N_O with added H near the a-SiO2/a-InGaZnO4 interface, within non-crystalline InGaZnO4, 3.0 Å from interface no. 1 by DFT-r2SCAN (remark: one site in one model; a metastable level in HSE06; the glass itself may hold the carrier; the passivant doesn't stay bonded at the defect; includes a wider rearrangement of the stack; an unsure charge correction; its depth differs with its charge; the same calculation in HSE06 missed its lab check) -> (+3/+2) charge transition level above the VBM of amorphous InGaZnO4 0.41 eV